DFT results

1. GdPSe2S2 (No. 2): r²SCAN+rVV10 shifted to the HSE06 gap long-wavelength index of refraction 2.47, electronic contribution to the dielectric constant 6.13, index of refraction n for 589 nm light 2.64, long-wavelength Δn 0.148, optical birefringence at 589 nm 0.181, photon energy hν at the 1 per micron onset of direct absorption 2.66 eV
2. KIBr4 (No. 140): r²SCAN+rVV10 cell volume per atom 35.7 Å^3/atom